Calculated properties

DFT (r2SCAN) run on LiCaMgAlS4 [Pc] finished: electronic dielectric permittivity ε_el (r2SCAN meta-GGA) = 3.84
DFT (r2SCAN) run on LiTl2CrF6 [P-3m1, trigonal], (0001) facet (remark: may be polar) finished: surface energy γ = 0.5 J/m^2